α-cristobalite SiO2(101) with single silanols (one OH per surface Si) at 4.9 per nm², reaction O-BCl2* + H2O + H2O → O-BCl(OH)* + HCl + H2O (co-reactant's ligand exchange; following O-H* + BCl3 → O-BCl2* + HCl; the grafted B is bonded to one O of the surface), 1.63 nm² cell / r²SCAN+rVV10 / B-O internuclear distance across the new bond in the optimized product structure 1.36 Å